{"compound": "BeSbAs", "space_group": "P41212", "method": "HSE06", "calculated direct gap Eg^dir [eV]": 1.81, "calculated electronic band gap Eg with SOC included [eV]": 1.52}
{"compound": "Cs2LiTaO4", "space_group": "Cmc2_1", "method": "HSE06", "calculated direct gap Eg^dir [eV]": 5.61, "calculated electronic band gap Eg with SOC included [eV]": 5.60, "ρ [g cm⁻³]": 5.13, "decomposition energy (negative if stable) [meV per atom]": 2}
{"compound": "ordered Sn0.75Ge0.25Se", "space_group": "Pm", "method": "HSE06", "calculated direct gap Eg^dir [eV]": 1.43}
{"compound": "CaTa2O4", "space_group": "Pbcm", "method": "HSE06", "calculated direct gap Eg^dir [eV]": 2.63}